DFT results

r²SCAN run on an extra Pt atom in amorphous WN, relaxed from the largest voids, mean over sites (remark: a learned potential made the glass) finished: net Bader charge on Pt in the relaxed resting position = -0.56 e, Bader volume of Pt at rest = 18.4 Å3, magnetic moment of Pt at rest (not at a saddle point) = 0.0 μ_B, d_min(Pt–X) at rest, X = any neighbouring atom = 2.26 Å
r2SCAN on r2SCAN+rVV10 geometries run on bare Pt(111), surface Pt atom (bonded to 9 Pt, and to Si of the adsorbate; 0.2 Å above the adsorbate-free surface's top heavy atom) beside reacted SiMe3Cl (split into C3H9Si (on Pt) and Cl (on Pt)), coverage 0.94 per nm² (remark: other products may be lower) finished: Bader effective charge of platinum in the ground state = -0.51 e, Pt Bader charge (core-hole state, incl. hole charge) = -0.40 e
r2SCAN+rVV10 run on single Pt atom on free-standing graphene with a C monovacancy, at its landing site finished: net atomic charge of Pt from Bader analysis = 0.30 e, Hirshfeld moment on Pt = 0.00 μ_B, total magnetic moment = 0 μ_B, shortest Pt-C distance = 1.92 Å
r2SCAN+rVV10 run on Pt/1H-MoS2 monolayer with one upper-face S monovacancy (one Pt atom, no substrate), adsorption site on approach from below finished: net atomic charge of Pt from Bader analysis = 0.10 e, Hirshfeld moment on Pt = 0.00 μ_B, total magnetic moment = 0 μ_B, shortest Pt-S distance = 2.26 Å, shortest Pt-Mo distance = 2.68 Å
r2SCAN+rVV10 run on 1T-PtS2 monolayer, free-standing, with adjacent upper-face and lower-face S vacancies at minimum separation and one Pt atom, at its landing site finished: net atomic charge of Pt from Bader analysis = -0.06 e, Hirshfeld moment on Pt = 0.00 μ_B, total magnetic moment = 0 μ_B, nearest-neighbour Pt-Pt distance = 2.53 Å
r²SCAN run on TaC (space group Fm-3m), Pt migration by the interstitial mechanism finished: QTAIM (Bader) net atomic charge of Pt at the saddle point = -0.51 e, transition-state platinum magnetic moment = 0.0 μ_B, defect relaxation volume in the saddle-point configuration = 28.0 Å3, d_min(Pt-C) at the TS = 1.96 Å, d_min(Pt-Ta) at the TS = 2.27 Å
r²SCAN run on titanium nitride (TiN) (space group No. 225), Pt diffusing by the vacancy mechanism, occupying the N lattice site, associated with a missing N atom finished: QTAIM (Bader) net atomic charge of Pt at the saddle point = -1.42 e, transition-state platinum magnetic moment = 0.0 μ_B, defect relaxation volume in the saddle-point configuration = 22.3 Å3, d_min(Pt-Ti) at the TS = 2.32 Å, d_min(Pt-N) at the TS = 2.94 Å
r2SCAN+rVV10 run on single Pt atom on freestanding monolayer 1H-WSe2 with one W and its six coordinating Se atoms removed, at its landing site finished: net atomic charge of Pt from Bader analysis = -0.82 e, Hirshfeld moment on Pt = 0.00 μ_B, total magnetic moment = 0 μ_B, shortest Pt-W distance = 2.52 Å
r²SCAN run on tungsten silicide (WSi2) (space group No. 139), Pt diffusing by the vacancy mechanism, occupying the W lattice site, associated with a missing W atom finished: net atomic charge of Pt from Bader analysis, lowest-energy state = -1.28 e, local magnetic moment on Pt in the most stable configuration = 0.0 μ_B, defect relaxation volume in the ground state = -0.2 Å3, nearest platinum-silicon separation in the lowest-energy state = 2.50 Å, nearest platinum-tungsten separation in the lowest-energy state = 3.07 Å
r2SCAN+rVV10 run on Pt adatom on free-standing 1H-MoTe2 monolayer with a Mo monovacancy, at its landing site finished: net atomic charge of Pt from Bader analysis = -0.55 e, Hirshfeld moment on Pt = 0.00 μ_B, total magnetic moment = 0 μ_B, shortest Pt-Te distance = 2.66 Å
r²SCAN run on tantalum silicide (TaSi2) (space group No. 180), Pt diffusing by the vacancy mechanism, occupying the Si lattice site, associated with a missing Si atom finished: QTAIM (Bader) net atomic charge of Pt at the saddle point = -1.25 e, transition-state platinum magnetic moment = 0.0 μ_B, defect relaxation volume in the saddle-point configuration = 2.4 Å3, d_min(Pt-Si) at the TS = 2.46 Å, d_min(Pt-Ta) at the TS = 2.61 Å
r2SCAN on r2SCAN+rVV10 geometries run on Ir(111) slab with a p(2×2) array of O adatoms in threefold fcc positions (¼ monolayer), Pt atom (bonded to 8 C) of intact adsorbed Pt(MeCp)Me3, adsorbed at an areal density of 0.98/nm² finished: Bader effective charge of platinum in the ground state = 0.49 e, Pt Bader charge (core-hole state, incl. hole charge) = 0.45 e, increase in the adsorbate's Bader electron population with the core hole (an overestimate of the charge transfer) = 0.77